First-principles data

Calculations on a N monovacancy complexed with Ge at the Al position (V_N–Ge_Al) in wurtzite AlN (space group P63mc, no. 186) (charge -3, spin 1/2, about Cs symmetry, nucleus: Al with 3 N at 1.90 to 1.93 Å and 1 Ge at 2.34 Å, 2.34 Å from the atom with the most spin, mean of 2 alike) with PBEsol on HSE06 geometries (remark: the isotropic part lacks core polarization) yield an a_iso(²⁷Al) of 100 MHz and a ²⁷Al anisotropic hyperfine constant b (A∥ = a + 2b) of 8.79 MHz.
With HSE06 hybrid DFT, we obtain for Os at the Al position (Os_Al) in alpha-Al2O3 (charge +1, spin 1, about C1 symmetry, nucleus: Al with 6 O at 1.85 to 1.97 Å, 3.3 Å from the atom with the most spin) (remark: not fully relaxed; the isotropic part lacks core polarization) an a_iso(²⁷Al) of 7.85 MHz and a ²⁷Al anisotropic hyperfine constant b (A∥ = a + 2b) of 1.10 MHz.